{"compound": "L12 TiPd3", "system": "+1.5% biaxial strain in the (111) plane, other dimensions held", "method": "r²SCAN+rVV10", "mean Fermi velocity [10⁵ m/s]": 2.203, "energy relative to the unstrained cell [meV/atom]": 9.325, "mean in-plane stress, positive in tension [GPa]": 6.766}